At the PBEsol (partly with r²SCAN force constants) + Boltzmann transport (3- and 4-phonon scattering) level, beta-Ga2O3 (C2/m) (averaged over directions) (remark: not checked against measurements) shows a κL (300 K, isotopically pure) of 17.1 W/(m K).
According to r²SCAN + T-matrix and Boltzmann transport, Ge on Al's site in α-Al2O3 (R-3c) (charge -1, no free-carrier scattering, 1e20 defects/cm³, averaged over directions) (remark: this method missed its lab check on dopants that give free carriers; the defect's scattering is probably a little low) has a lattice thermal conductivity κL at room temperature including only the force-constant perturbation of the defect of 31.9 W/(m K).
At the HSE06 (partly with r²SCAN force constants) + T-matrix and Boltzmann transport level, B substituting for Mg in B1 MgO (neutral, 1 unpaired electron, B relaxed off the site) (remark: the same calculation in r2SCAN missed its lab check; leaves out scattering by the defect's spin or reorientation) shows a phonon thermal conductivity at room temperature and a defect density of 1 × 10¹⁷ cm⁻³ of 54.8 W/(m K), a 300 K lattice thermal conductivity at a defect density of 1E18 cm-3 of 54.6 W/(m K), a lattice heat conductivity for 1 × 10¹⁹ defects per cubic centimeter at room temperature of 52.6 W/(m K), a κL at room temperature with 1 × 10²⁰ defects/cm³ of 40.8 W/(m K) and a lattice thermal conductivity κL (300 K, 1e21 defects/cm³) of 21.3 W/(m K).
At the HSE06 (partly with r²SCAN force constants) + T-matrix and Boltzmann transport level, Li substituting for Al in 2H-AlN (charge -2, no free-carrier scattering, 1e20 defects/cm³, averaged over directions) (remark: the same calculation in r2SCAN missed its lab check on dopants that give free carriers; the defect's scattering is probably a little low) shows a lattice thermal conductivity κL at room temperature for a boundary mean free path of 20 nm of 30.7 W/(m K), a lattice thermal conductivity κL at room temperature for a boundary mean free path of 100 nm of 71.1 W/(m K) and a lattice thermal conductivity κL at room temperature for a boundary mean free path of 1000 nm of 138 W/(m K).
At the PBEsol (partly with r²SCAN force constants) + T-matrix and Boltzmann transport level, Na substituting for Si in 4H-SiC (4H polytype, quasi-cubic (k) Si site, charge -3, no free-carrier scattering, 1e20 defects/cm³, averaged over directions) (remark: the same calculation in r2SCAN missed its lab check on dopants that give free carriers; from a small supercell, whose images affect the defect strongly) shows a κ_lat at room temperature with the defects modeled as pure mass disorder of 414 W/(m K).
According to r²SCAN + T-matrix and Boltzmann transport, substitutional O in diamond cubic Si (charge -1, 1 unpaired electron, O relaxed off the site, like an interstitial beside a vacancy, no free-carrier scattering) (remark: this method missed its lab check on dopants that give free carriers; leaves out scattering by the defect's spin or reorientation; rough, as it's largely extrapolated to long waves) has a lattice thermal conductivity κL (300 K, 1e21 defects/cm³) of 21.9 W/(m K).
According to PBEsol (partly with r²SCAN force constants) + T-matrix and Boltzmann transport, O substituting for Sb in cubic AlSb (F-43m, no. 216) (charge -1, O relaxed off the site, no free-carrier scattering, 1e20 defects/cm³) (remark: the same calculation in r2SCAN missed its lab check on dopants that give free carriers) has a κ_lat at room temperature with the defects modeled as pure mass disorder of 26.7 W/(m K).
According to HSE06 (partly with r²SCAN force constants) + T-matrix and Boltzmann transport, Mo on Ga's site in wurtzite GaN (P63mc) (charge +3, no free-carrier scattering, 1e20 defects/cm³) (remark: the same calculation in r2SCAN missed its lab check on dopants that give free carriers; the defect's scattering is probably a little low; from a small supercell, whose images affect the defect strongly) has a 300 K lattice thermal conductivity k⊥c of 128 W/(m K) and a phonon thermal conductivity parallel to the c-axis at room temperature of 115 W/(m K).
At the r²SCAN + T-matrix and Boltzmann transport level, Mo substituting for B in cubic BAs (charge +1, 2 unpaired electrons, no free-carrier scattering) (remark: this method missed its lab check on dopants that give free carriers; leaves out scattering by the defect's spin or reorientation; rough, as it's largely extrapolated to long waves) shows a lattice thermal conductivity κL (300 K, 1e21 defects/cm³) of 35.2 W/(m K).
According to HSE06 (partly with r²SCAN force constants) + T-matrix and Boltzmann transport, Pt substituting for Zn in rhombohedral ZnInGaO4 (R3m, no. 160) (ordered model, charge +2, 2 unpaired electrons, no free-carrier scattering, averaged over directions) (remark: the same calculation in r2SCAN missed its lab check on dopants that give free carriers; the defect's scattering is probably a little low; leaves out scattering by the defect's spin or reorientation; the real, disordered material conducts heat much less well) has a phonon thermal conductivity at room temperature and a defect density of 1 × 10¹⁷ cm⁻³ of 25.4 W/(m K), a 300 K lattice thermal conductivity at a defect density of 1E18 cm-3 of 25.0 W/(m K), a lattice heat conductivity for 1 × 10¹⁹ defects per cubic centimeter at room temperature of 22.7 W/(m K), a κL at room temperature with 1 × 10²⁰ defects/cm³ of 15.6 W/(m K) and a lattice thermal conductivity κL (300 K, 1e21 defects/cm³) of 7.01 W/(m K).
According to PBEsol (partly with r²SCAN force constants) + T-matrix and Boltzmann transport, Cd on Zn's site in wurtzite ZnO (P63mc) (neutral, 1e20 defects/cm³, averaged over directions) (remark: the same calculation in r2SCAN missed its lab check) has a κ_lat at room temperature with the defects modeled as pure mass disorder of 40.3 W/(m K) and a lattice thermal conductivity κL at room temperature including only the force-constant perturbation of the defect of 39.8 W/(m K).
According to r²SCAN + T-matrix and Boltzmann transport, a vacancy on the P sublattice of zinc-blende InP (F-43m, no. 216) (charge +1, no free-carrier scattering) (remark: this method missed its lab check on dopants that give free carriers; the defect's scattering is probably a little low; a lower structure may have been missed; this charge state may not be the stable one) has a phonon thermal conductivity at room temperature and a defect density of 1 × 10¹⁷ cm⁻³ of 62.9 W/(m K), a 300 K lattice thermal conductivity at a defect density of 1E18 cm-3 of 54.5 W/(m K), a lattice heat conductivity for 1 × 10¹⁹ defects per cubic centimeter at room temperature of 33.1 W/(m K) and a κL at room temperature with 1 × 10²⁰ defects/cm³ of 14.0 W/(m K).
According to HSE06 (partly with r²SCAN force constants) + T-matrix and Boltzmann transport, Al substituting for Ga in cubic GaAs (neutral, 1e20 defects/cm³) (remark: the same calculation in r2SCAN missed its lab check) has a κ_lat at room temperature with the defects modeled as pure mass disorder of 40.5 W/(m K) and a lattice thermal conductivity κL at room temperature including only the force-constant perturbation of the defect of 45.8 W/(m K).
At the PBEsol (partly with r²SCAN force constants) + T-matrix and Boltzmann transport level, In substituting for Si in zinc-blende Ge0.5Si0.5 (ordered model, charge -1, no free-carrier scattering, 1e20 defects/cm³) (remark: the same calculation in r2SCAN missed its lab check on dopants that give free carriers; the real, disordered material conducts heat much less well) shows a lattice thermal conductivity κL at room temperature for a boundary mean free path of 20 nm of 7.47 W/(m K), a lattice thermal conductivity κL at room temperature for a boundary mean free path of 100 nm of 15.0 W/(m K) and a lattice thermal conductivity κL at room temperature for a boundary mean free path of 1000 nm of 25.4 W/(m K).
At the PBEsol (partly with r²SCAN force constants) + T-matrix and Boltzmann transport level, F on C's site in C (Fd-3m) (charge +2, 1 unpaired electron, no free-carrier scattering, 1e20 defects/cm³) (remark: the same calculation in r2SCAN missed its lab check on dopants that give free carriers; leaves out scattering by the defect's spin or reorientation; from a small supercell, whose images affect the defect strongly; rough, as a distortion around the defect is nearly unstable; rough, as it relaxed to another structure than r2SCAN's; that move may be an artifact of one k-point) shows a lattice thermal conductivity κL at room temperature for a boundary mean free path of 20 nm of 62.8 W/(m K), a lattice thermal conductivity κL at room temperature for a boundary mean free path of 100 nm of 166 W/(m K) and a lattice thermal conductivity κL at room temperature for a boundary mean free path of 1000 nm of 326 W/(m K).
According to r²SCAN + T-matrix and Boltzmann transport, O on N's site in BN (F-43m) (charge +1, no free-carrier scattering, 1e20 defects/cm³) (remark: this method missed its lab check on dopants that give free carriers; the defect's scattering is probably a little low) has a lattice thermal conductivity κL at room temperature for a boundary mean free path of 20 nm of 61.8 W/(m K), a lattice thermal conductivity κL at room temperature for a boundary mean free path of 100 nm of 176 W/(m K) and a lattice thermal conductivity κL at room temperature for a boundary mean free path of 1000 nm of 401 W/(m K).